DFT results

## unpassivated (110) face of rutile-structured SnO2, ordered monolayer of the thiol C6HF5S (R-SH → RS* + H*, R = pentafluorophenyl, H* on a surface anion), 2.33 molecules/nm², 1 per cell
rev-vdW-DF2 results
remark: not checked against measurements; sensitive to the slab's thickness
reaction energy per molecule (from the uncoated surface and the gas, negative if favourable): -2.19 eV
reaction energy per area (from the uncoated surface and the gas, negative if favourable): -5.1 eV/nm²

## bare Co(0001), ordered monolayer of the carboxylic acid C8H8O2 (R-COOH → RCOO* + ½ H2, R = benzyl), 4.76 molecules per nm², 2 per cell
rev-vdW-DF2 results
remark: not checked against measurements
reaction energy per molecule (from the uncoated surface and the gas, negative if favourable): -1.40 eV
reaction energy per area (from the uncoated surface and the gas, negative if favourable): -6.6 eV/nm²
work function of the uncoated surface: 5.23 eV

## bare RuAl(110) surface, ordered monolayer of the alkyne C12H5F17 (R-C≡CH → RCC* + ½ H2, R = 1H,1H,2H,2H-perfluorodecyl), 2.28 molecules/nm², 2 per cell
r2SCAN+rVV10 on rev-vdW-DF2 geometries results
remark: not checked against measurements; r2SCAN+rVV10's magnetism here may be an artefact
reaction energy per molecule (from the uncoated surface and the gas, negative if favourable): -3.10 eV
work function of the uncoated surface: 4.82 eV

## bare Rh(111), ordered monolayer of the phosphonic acid C18H39O3P (R-PO(OH)2 → RPO3* + H2, R = octadecyl), 4.6 molecules per nm², 2 per cell
r2SCAN+rVV10 on rev-vdW-DF2 geometries results
remark: not checked against measurements
reaction energy per molecule (from the uncoated surface and the gas, negative if favourable): -2.50 eV
work function of the uncoated surface: 5.25 eV

## pristine (100) facet of Cu, ordered monolayer of C6H6O (R-OH → RO* + ½ H2, R = phenyl), 3.94 molecules/nm², 2 per cell
rev-vdW-DF2 results
remark: not checked against measurements
reaction energy per molecule (from the uncoated surface and the gas, negative if favourable): -0.81 eV
reaction energy per area (from the uncoated surface and the gas, negative if favourable): -3.2 eV/nm²
work function of the uncoated surface: 4.82 eV

## bare GaN(10-10) surface, ordered monolayer of the carboxylic acid C13H23F3O2 (R-COOH → RCOO* + H*, R = 12,12,12-trifluorododecyl, H* on a surface anion), 4.06 molecules/nm², 2 per cell
rev-vdW-DF2 results
remark: not checked against measurements
reaction energy per molecule (from the uncoated surface and the gas, negative if favourable): -4.02 eV
reaction energy per area (from the uncoated surface and the gas, negative if favourable): -16.3 eV/nm²

## hydroxylated wurtzite ZnO(0001), with 5.6 bridging OH per nm², ordered monolayer of the aminosilane C14H16F17NSi (O-H* + R-SiMe2(NMe2) → O-SiMe2R* + HNMe2, R = 1H,1H,2H,2H-perfluorodecyl), 2.77 molecules/nm², 1 per cell
BEEF-vdW on rev-vdW-DF2 geometries results
remark: not checked against measurements; the polar slab has an unscreened field
reaction energy per molecule (from the uncoated surface and the gas, negative if favourable): -1.62 eV